crystal  symmetry  system  method  remark  result
benzotriazole adsorbed on β-Si3N4(0001) with 6.0 NH2 and 6.0 NH per nm²  -  adsorbed without dissociation, 0.67/nm²  r2SCAN+rVV10  -  shortest hydrogen bond (N-H···N, from the adsorbate's H to the acceptor) 1.83 Å; largest change in N-H bond length on adsorption 0.038 Å
tetragonal strontium titanate  I4/mcm  point defect V_Ti, charge -1, spin 1/2, about C1 symmetry, nucleus: Sr with 12 O at 2.50 to 2.94 Å, 2.5 Å from the atom with the most spin  r2SCAN on HSE06 geometries  this charge is never the stable one; the state is in doubt; some of the distortion may be the host's own; the sign means little, as η is near 1  quadrupole coupling eQVzz/h of ⁸⁷Sr -23.5 MHz
B2 nickel monoaluminide  -  point defect Cd_Al  PBEsol  not checked against measurements  isotropic principal value of the elastic dipole (positive if it expands the crystal) 6.3 eV
chlorine–niobium neutral-atom pair in isolation  -  lowest-lying state found, taken as positive with the positive pole at Nb  scalar-relativistic r2SCAN  -  dipole moment (0.25 Å apart) 0.52 D; dipole moment (0.3 Å apart) -0.20 D; dipole moment (0.35 Å apart) -0.87 D; dipole moment (0.4 Å apart) -2.54 D; dipole moment (0.45 Å apart) -2.63 D; dipole moment (0.5 Å apart) -2.51 D